Task: estimate the r²SCAN on HSE06 geometries result for Zn on Si's site next to interstitial Fe in diamond cubic Si (Fd-3m) (charge -1, spin 3/2, about C3v symmetry, nucleus: Fe with 1 Zn at 2.46 Å and 9 Si at 2.46 to 2.81 Å, part of the defect and with the most spin) (remark: transition-metal guests' couplings missed their lab check; the orbital term is left out, and may be large).
Answer: isotropic hyperfine constant a of iron-57 -8.68 MHz and ⁵⁷Fe dipolar hyperfine parameter A_dip (A∥ = A_iso + 2A_dip) 2.82 MHz